Q: What does r2SCAN give for a (010) slab of Co₂Pt₂NiAl (C2/m, no. 12) (5.5 Å film)?
A: The DOS within ~0.2 eV of EF is 0.690 states/eV per atom, the spin polarisation of the electronic states near the Fermi level is -48.08 % and the maximum site-projected spin moment is 2.068 μ_B.

Task: estimate the r2SCAN result for a (11-20) slab of MgTi₄InN₂ (P-6m2, no. 187) (7.6 Å film).
Answer: DOS within ~0.2 eV of EF 0.711 states/eV per atom